Ti grain-boundary diffusion in fcc Al along the Σ5 (310)[001] symmetric tilt boundary by r²SCAN (remark: this method missed its lab check; may depend on the cell's width) => Ti_Al–V_Al pair migration barrier along [1-30] 1.31 eV